[HSE] Ta2NbSi3C6 (P3m1, trigonal): mean density of states in a window of roughly ±0.4 eV centred on EF = 0.153 states/eV per atom
[r²SCAN] intermetallic AuCu4Sn (F-43m, cubic), substitutional In impurity at the Sn site (In_Sn), 1 of 4 replaced: mean density of states in a window of roughly ±0.4 eV centred on EF = 0.357 states/eV per atom
[vdW-DF-C09] intermetallic Sc3Ir2CoSn3 (P-62m, hexagonal), substitutional Nb impurity at the Sc site (Nb_Sc), 1 of 9 replaced (remark: doubtful): mean density of states in a window of roughly ±0.4 eV centred on EF = 0.515 states/eV per atom, total spin magnetic moment of the cell = 0.001 μ_B, largest local magnetic moment (spin contribution) = 0.001 μ_B
[HSE] iridium gold silicide (Ir2AuSi2) (I4/mmm, tetragonal), substitutional As impurity at the Si site (As_Si), 1 of 18 replaced: mean density of states in a window of roughly ±0.4 eV centred on EF = 0.148 states/eV per atom
[GGA-PBEsol] MgNbRuNi (F-43m): mean density of states in a window of roughly ±0.4 eV centred on EF = 0.757 states/eV per atom
[MS1] Heusler TiCu2In (Fm-3m): mean density of states in a window of roughly ±0.4 eV centred on EF = 0.440 states/eV per atom
[optB88-vdW] tantalum gold carbide (Ta4AuC3) (P63/mmc, hexagonal): mean density of states in a window of roughly ±0.4 eV centred on EF = 0.393 states/eV per atom
[optB86b-vdW] zirconium nickel germanide (Zr2NiGe2) (C2/m, monoclinic): mean density of states in a window of roughly ±0.4 eV centred on EF = 0.533 states/eV per atom